Calculated properties

Calculations on AuSn (10$\bar{1}$0) (P6$_3$/mmc)/AgInSe$_2$ (101) (I$\bar{4}$2d) with r²SCAN+rVV10 (remark: this method failed a lab check: work of separation) yield a work of separation of 0.822 J/m².
Calculations on the interface between Tl (0001) and HfO$_2$ (111) (baddeleyite structure) with r²SCAN+rVV10 with HSE06 band edges yield an electron barrier of 1.26 eV.
With DFT-r2SCAN, we obtain for the interface between Ti$_3$Tl and a-ZrO$_2$ (remark: a learned potential made the glass; this method failed a lab check: effective work function on HfO₂) an effective work function of 3.77 eV.
With r²SCAN+rVV10 with HSE06 band edges, we obtain for Fm-3m CaSe(100) on F-43m TaRuSb(110) a valence offset (film less substrate) of -1.55 eV and a conduction offset (film less substrate) of 0.0488 eV.
With r²SCAN+rVV10, we obtain for BaI$_2$ (101) (Pnma)/Lu$_2$O$_3$ (110) (Ia$\bar{3}$) a work of separation of 0.711 J/m², a shortest distance across of 2.46 Å and an interface dipole of 0.426 eV.
Calculations on In (110) (I4/mmm)/ZrSi$_2$ (001) (Cmcm), coincidence cell 4 with r²SCAN+rVV10 yield a work of separation of 1.46 J/m², a shortest distance across of 2.68 Å and a contact potential of -0.316 eV.
Calculations on I4/mmm Li2CN2(101) on Cmc21 Si2N2O(110) with r²SCAN+rVV10 yield a work of separation of 1.83 J/m², a shortest distance across of 1.78 Å and an interface dipole of -1.44 eV.
With r²SCAN+rVV10 with HSE06 band edges, we obtain for monolayer SbI$_3$ stacked on monolayer HfSSe (remark: this method failed a lab check: barrier for holes) a hole barrier from the lower sheet into the upper of 0.265 eV.
Calculations on PrOI (001) (P4/nmm)/Ge (110) (Fd$\bar{3}$m), coincidence cell 2 with r²SCAN+rVV10 yield a work of separation of 0.120 J/m², a shortest distance across of 3.87 Å and an interface dipole of -0.324 eV.
With r²SCAN+rVV10 with HSE06 band edges, we obtain for BaSiN$_2$ (010) (Cmce) on top of BaO (100) (Fm$\bar{3}$m) a valence offset (film less substrate) of 0.911 eV and a conduction offset (film less substrate) of 1.82 eV.
Calculations on Al (111) (Fm$\bar{3}$m)/YZn (111) (Pm$\bar{3}$m), coincidence cell 2 with r²SCAN+rVV10 yield a work of separation of 2.27 J/m², a shortest distance across of 2.55 Å and a contact potential of 0.296 eV.
Calculations on Fm-3m Rh(100) on I-42d CuGaTe2(103) with r²SCAN+rVV10 with HSE06 band edges (remark: this method failed a lab check: a barrier's change between two metals on one substrate) yield an electron barrier of 1.04 eV and a hole barrier of 0.156 eV.
With r²SCAN+rVV10, we obtain for Pm-3m CoAl(100) on Fm-3m MgO(100) (remark: this method failed a lab check: work of separation) a work of separation of 1.55 J/m².
With r²SCAN+rVV10, we obtain for Cmc21 Mg2PN3(100) on Cmc21 Zn2PN3(100) a work of separation of 3.36 J/m², a shortest distance across of 2.02 Å and an interface dipole of -1.87 eV.
With r²SCAN+rVV10 with HSE06 band edges, we obtain for monolayer MgBr$_2$ stacked on monolayer HfNCl (remark: this method failed a lab check: barrier for holes) a hole barrier from the lower sheet into the upper of 0.566 eV.
With DFT-r2SCAN, we obtain for AgZr$_4$ (space group I4/mmm, no. 139) a bulk modulus of 98 GPa.
Calculations on P-4m2 HgCdTe2(100) [zincblende (110)] on I4/mmm Ca4As2O(001), fit 2 with r²SCAN+rVV10 yield a work of separation of 0.622 J/m², a shortest distance across of 2.74 Å and an interface dipole of 1.60 eV.
With r²SCAN+rVV10, we obtain for the interface between Au (111) and Mo$_2$N (001) (anti-anatase structure) a work of separation of 2.70 J/m², a work of adhesion (at most twice the metal's surface energy) of 2.45 J/m², a contact angle of 0 degrees and a spacing of 2.33 Å.
With r²SCAN+rVV10, we obtain for Pnnm PtGe2(010) on Cmce CoGe2(110) a shortest distance across of 2.32 Å and a contact potential of 0.119 eV.
Calculations on I4/mmm CaO2(001) on Fm-3m PbSe(100) with r²SCAN+rVV10 yield a work of separation of 0.415 J/m², a shortest distance across of 2.76 Å and an interface dipole of -0.260 eV.
Calculations on Ti (0001) (P6$_3$/mmc)/CuTe (001) (Pmmn) with r²SCAN+rVV10 yield a work of separation of 2.11 J/m², a shortest distance across of 2.58 Å and a contact potential of 0.134 eV.
Calculations on Fm-3m TiN(100) on I41/amd CaCrO4(100) with r²SCAN+rVV10 with HSE06 band edges (remark: this method failed a lab check: a barrier's change between two metals on one substrate) yield an electron barrier of 0.256 eV and a hole barrier of 3.30 eV.
Calculations on RuGa$_2$ (001) (Fddd) on top of GaAs (111)A (F$\bar{4}$3m), coincidence cell 2 with r²SCAN+rVV10 with HSE06 band edges yield a valence offset (film less substrate) of 0.494 eV and a conduction offset (film less substrate) of -0.223 eV.
Calculations on CdTe (001) covered by Ti$_5$Si$_3$ with DFT-r2SCAN yield an interface energy of 0.668 J/m².
With r²SCAN+rVV10 with HSE06 band edges, we obtain for NaInS$_2$ (10$\bar{1}$4) (R$\bar{3}$m) on top of FeP$_2$ (101) (Pnnm) a valence offset (film less substrate) of -1.36 eV and a conduction offset (film less substrate) of -0.174 eV.
Calculations on P4/mmm Sr2Nb5O9(001) on Pnma PtSi(011) with r²SCAN+rVV10 yield a work of separation of 1.44 J/m², a shortest distance across of 1.68 Å and a contact potential of -3.19 eV.
Calculations on HgI$_2$ (001) (P4$_2$/nmc) on top of NdBO$_3$ (101) (Pnma) with r²SCAN+rVV10 with HSE06 band edges (remark: 4f levels left out) yield a valence offset (film less substrate) of 0.413 eV and a conduction offset (film less substrate) of -4.24 eV.
With r²SCAN+rVV10 with HSE06 band edges, we obtain for La$_2$O$_3$ (0001) (P$\bar{3}$m1) on top of SrCN$_2$ (11$\bar{2}$0) (R$\bar{3}$m) a valence offset (film less substrate) of -0.306 eV and a conduction offset (film less substrate) of 0.560 eV.
With DFT-r2SCAN, we obtain for GaAs (110) covered by Sn an interface energy of 0.547 J/m².
Calculations on Mg$_2$Ge (110) (Fm$\bar{3}$m) on top of ZnS (110) (F$\bar{4}$3m) with r²SCAN+rVV10 with HSE06 band edges yield a valence offset (film less substrate) of 2.28 eV and a conduction offset (film less substrate) of -0.703 eV.
Calculations on G-phase Co$_{16}$Si$_7$Ta$_6$ with DFT-r2SCAN yield a shear modulus of 141 GPa and a Young's modulus of 355 GPa.
With r²SCAN+rVV10 with HSE06 band edges, we obtain for Rb$_2$SnCl$_6$ (110) (Fm$\bar{3}$m) on top of InP (110) (F$\bar{4}$3m) a valence offset (film less substrate) of -2.54 eV and a conduction offset (film less substrate) of -0.151 eV.